First-principles data

- In2GaAlO4 (P-3m1): SevenNet-l3i5 (machine-learned potential) second-order elastic constant C44 25.38 GPa, ν (Hill average) 0.276, polycrystalline P-wave velocity 5.500 km/s, transverse acoustic velocity v_T in polycrystalline form 3.061 km/s, Debye temperature (elastic) 434.1 K
- InAlNSb (R3m): PET-MAD-S 1.6 (machine-learned potential) second-order elastic constant C44 20.47 GPa
- W3Pt (Pm-3m), on the lattice of Ni3Pt: GGA-PBE second-order elastic constant C44 455.9 GPa, ν (Hill average) 0.344, polycrystalline P-wave velocity 6.933 km/s, transverse acoustic velocity v_T in polycrystalline form 3.385 km/s, Debye temperature (elastic) 491.8 K
- BiInGa2O6 (R3): SevenNet-l3i5 (machine-learned potential) second-order elastic constant C44 50.79 GPa, ν (Hill average) 0.341, polycrystalline P-wave velocity 5.385 km/s, transverse acoustic velocity v_T in polycrystalline form 2.644 km/s, Debye temperature (elastic) 382.4 K
- LiCuHBr (R3m): PET-MAD-S 1.6 (machine-learned potential) second-order elastic constant C44 8.87 GPa
- InGaAlSb3 (P3m1): GGA-PBE (remark: doubtful) second-order elastic constant C44 21.58 GPa, ν (Hill average) 0.314, empirical Vickers hardness estimate 2.741 GPa, polycrystalline P-wave velocity 3.677 km/s, transverse acoustic velocity v_T in polycrystalline form 1.915 km/s, Debye temperature (elastic) 200.4 K
- SnGe4Si (P3m1): MACE-MPA-0 (machine-learned potential) second-order elastic constant C44 26.66 GPa, ν (Hill average) 0.297, empirical Vickers hardness estimate 4.583 GPa, polycrystalline P-wave velocity 4.625 km/s, transverse acoustic velocity v_T in polycrystalline form 2.486 km/s, Debye temperature (elastic) 284.0 K
- VMo2N3 (P-6m2): MACE-MPA-0 (machine-learned potential) second-order elastic constant C44 161.5 GPa, ν (Hill average) 0.301, polycrystalline P-wave velocity 8.542 km/s, transverse acoustic velocity v_T in polycrystalline form 4.560 km/s, Debye temperature (elastic) 712.4 K
- In5GaAs5Sb (P3m1): GGA-PBEsol second-order elastic constant C44 20.99 GPa, ν (Hill average) 0.296, empirical Vickers hardness estimate 3.839 GPa, polycrystalline P-wave velocity 3.965 km/s, transverse acoustic velocity v_T in polycrystalline form 2.135 km/s, Debye temperature (elastic) 232.9 K
- La2NP (R-3m): PET-MAD-S 1.6 (machine-learned potential) second-order elastic constant C44 63.53 GPa
- CrFeO3 (R3c): SevenNet-0 (machine-learned potential) second-order elastic constant C44 70.21 GPa, ν (Hill average) 0.311, polycrystalline P-wave velocity 6.917 km/s, transverse acoustic velocity v_T in polycrystalline form 3.622 km/s, Debye temperature (elastic) 552.3 K
- PbSnZr2O6 (R3m): SevenNet-0 (machine-learned potential) second-order elastic constant C44 29.51 GPa
- In2BNAs2 (P3m1): PET-MAD-S 1.6 (machine-learned potential) second-order elastic constant C44 24.45 GPa
- Mg4SSeTe2 (P-42m): PET-OMat-S+D3(BJ) (machine-learned potential) second-order elastic constant C44 17.83 GPa, ν (Hill average) 0.367, polycrystalline P-wave velocity 4.305 km/s, transverse acoustic velocity v_T in polycrystalline form 1.973 km/s, Debye temperature (elastic) 217.6 K
- Sc5AlN6 (R3): MACE-MPA-0 (machine-learned potential) (remark: doubtful) second-order elastic constant C44 123.8 GPa, ν (Hill average) 0.306, polycrystalline P-wave velocity 8.421 km/s, transverse acoustic velocity v_T in polycrystalline form 4.456 km/s, Debye temperature (elastic) 632.5 K
- β-LiPb: r²SCAN second-order elastic constant C44 16.56 GPa, ν (Hill average) 0.329, polycrystalline P-wave velocity 2.591 km/s, transverse acoustic velocity v_T in polycrystalline form 1.308 km/s, Debye temperature (elastic) 155.2 K